Calculations on NbAsS₅ in C2/m with r2SCAN+rVV10 yield a theoretical least direct gap of 0.36 eV.